DFT results

| Crystal | Case | Method | Sphere-integrated magnetic moment on the CuCl fragment after 15.45 fs [μB] | Sphere-integrated magnetic moment on the CuCl fragment after 31.66 fs [μB] | Sphere-integrated magnetic moment on the CuCl fragment after 48.14 fs [μB] | Sphere-integrated magnetic moment on the CuCl fragment after 68.43 fs [μB] | Sphere-integrated magnetic moment on the CuCl fragment after 85.9 fs [μB] | Sphere-integrated magnetic moment on the CuCl fragment after 107.22 fs [μB] |
|---|---|---|---|---|---|---|---|---|
| initially clean Cu(100) with 7.9 Cl atoms added per nm² | recoil ejection of CuCl from the surface, outward normal recoil on the CuCl moiety as a whole, bridging ligands shared with neighbours included, surface coordination 8 Cu-Cu/1 Cu-Cl/3 Cl-Cu, Cu 1.66 Å down from the highest atom, 1.01 nm² surface cell, 0 K, 6.533 eV, one trajectory | r²SCAN molecular dynamics | 0.00 | 0.00 | 0.00 | 0.00 | 0.00 | 0.00 |